DFT results

* HfO$_2$/Si(001) stack, O atom (bonded to 3 Hf at 2.02 to 2.08 Å; 2.7 Å from the defect's centre; 3.5 Å into the amorphous HfO2 from the interface) at an O vacancy (charge +2; 5.3 Å into the amorphous HfO2 from the interface) in a stack: PBEsol ΔSCF on HSE06 geometries (remark: atoms' shifts narrowly missed their lab check; one small model of the interface; includes a wider rearrangement of the stack; atoms move off their sites; the defect has rebonded away from its first site) core-hole screening part of the oxygen 1s XPS peak shift from the mean position inside the defect-free amorphous HfO$_2$ layer 0.04 eV
* hydroxylated (0001) surface of wurtzite ZnO with 5.6 bridging OH groups per nm², O atom (in HO2; bonded to O, and to Zn of the surface; accepting an H bond from O) of reacted H2O2 (split into HO2 (on Zn) and H (on O)), areal coverage of 0.92 per square nanometer: r2SCAN ΔSCF on r2SCAN+rVV10 geometries (remark: the slab has an unscreened polarization field; other products may be lower; less sure, as electrons probably drifted into a level that the hole pulls down) final-state relaxation term in BE(O 1s) − BE(substrate O 1s) 0.75 eV